r²SCAN predicts that Ba₂Sr₆Pt [No. 225] has a modulus of hydrostatic compression of 12.5 GPa.
r²SCAN gives SrCuF₆ [No. 2] an elastic stiffness constant C11 of 108 GPa, an elastic stiffness constant C12 of 42.5 GPa, an elastic stiffness constant C13 of 29.0 GPa, an elastic stiffness constant C22 of 66.2 GPa, an elastic stiffness constant C23 of 50.9 GPa and an elastic stiffness constant C33 of 85.9 GPa.
r2SCAN+rVV10 gives FrAs₂ [No. 12] a calculated bandgap of 0.61 eV.
HSE06 predicts that PbFe(TeO₃)₂ [No. 15] has a calculated bandgap of 2.37 eV.
r2SCAN shifted to the HSE06 gap gives K4ScPu3O8 [R-3m] a calculated absorption edge offset above E_g of 0.01 eV, a photon energy at which the direct absorption coefficient reaches 10 μm⁻¹ of 2.09 eV, a 589 nm absorption coefficient due to k-conserving transitions of 11 per μm and a photovoltaic efficiency limit of a 0.5 μm film from direct optical transitions of 24.7 %.
r2SCAN+rVV10 predicts that C₂₈H₂₆CuN₄O₁₀ [No. 2] has an EFG V_zz (Cu) of -14.4 ×10²¹ V/m², an EFG asymmetry parameter η at the Cu site of 0.12, a magnitude of C_Q(Cu) of 76.5 MHz and a highest NQR transition frequency for Cu of 38.3 MHz.
r²SCAN gives V₂CrZn [No. 123] an EFG V_zz (V) of -0.41 ×10²¹ V/m², an EFG asymmetry parameter η at the V site of 0.00, a magnitude of C_Q(V) of 0.514 MHz, a highest NQR transition frequency for V of 0.110 MHz, an EFG V_zz (Cr) of 2.84 ×10²¹ V/m² and an EFG asymmetry parameter η at the Cr site of 0.00.
r2SCAN+rVV10 predicts that Rb₃CeBi₂S₆ [No. 12] has an electron m* at 2° relative to the a axis of 0.65 m_0, an electron effective mass along the b axis of 0.72 m_0 and an electron effective mass at 2° from c* of 10 m_0.
r2SCAN+U predicts that CoGa₂F₉ [No. 12] has a F 2p orbital occupancy per atom of 5.6 and a normalized first moment of the occupied F 2p projected density of states about the VBM of -2.07 eV.
r²SCAN gives Ba₃Lu₂O₅S [No. 123] an effective mass of electrons of 0.54 m_0.
r²SCAN predicts that HfNiSb [No. 216] has an interband contribution to ε_2 at 0.5 eV of 10, an interband contribution to ε_2 at 0.75 eV of 5.6, an interband contribution to ε_2 at 1 eV of 5.9, an interband contribution to ε_2 at 1.25 eV of 6.4, an interband contribution to ε_2 at 1.5 eV of 6.0 and an interband contribution to ε_2 at 2 eV of 6.2.
r²SCAN predicts that Fe₆CoRu [No. 166] has a Fe 3d orbital occupancy per atom of 6.7, a Fe 3d-band center vs. E_F (occupied states) of -2.44 eV, a Co 3d orbital occupancy per atom of 7.7, a Co 3d-band center vs. E_F (occupied states) of -2.55 eV, a Ru 4d orbital occupancy per atom of 7.5 and a Ru 4d-band center vs. E_F (occupied states) of -2.53 eV.
r²SCAN predicts that YbHfRh₂ [No. 123] has a Bader volume averaged over Yb sites of 15.2 Å^3, a Bader volume averaged over Hf sites of 12.8 Å^3 and a Bader volume averaged over Rh sites of 22.5 Å^3.
HSE06 predicts that Rb3IrO2 [Pnnm] has a calculated bandgap of 2.65 eV.
r2SCAN+rVV10 gives KCuScSe₃ [No. 11] a magnitude of C_Q(Cu) of 25.4 MHz, a highest NQR transition frequency for Cu of 14.4 MHz, an EFG V_zz (Sc) of 1.14 ×10²¹ V/m², an EFG asymmetry parameter η at the Sc site of 0.64, a magnitude of C_Q(Sc) of 6.08 MHz and a highest NQR transition frequency for Sc of 1.25 MHz.
r²SCAN gives ScIn₂F₆ [No. 2] a volume-normalized absorption cross section of a small nanosphere in water (400–700 nm) of 27 μm²/μm³ and a volume-normalized absorption cross section of a small nanosphere in water (700–1350 nm) of 1.5 μm²/μm³.